Simulation summary

## V₃BN in Pnma, #62
r²SCAN results
bulk modulus B: 279 GPa

## Tb₃PS₂ in Immm, #71
r²SCAN results
bulk modulus B: 97 GPa

## MgNb6In2 in I4/mmm
r²SCAN results
bulk modulus B: 113 GPa

## Al₄Li in I4/m, #87
r²SCAN results
bulk modulus B: 71 GPa

## BiLiS₂ in Pnma, #62
r²SCAN results
bulk modulus B: 34 GPa

## Ti₉Ge₂N₈ in P3̄m1, #164
r²SCAN results
bulk modulus B: 240 GPa

## Zn₂CdTe₃ in Cc, #9
r²SCAN results
bulk modulus B: 46 GPa

## ReSr₂C₂ in Pnma, #62
GGA-PBEsol results
bulk modulus B: 58 GPa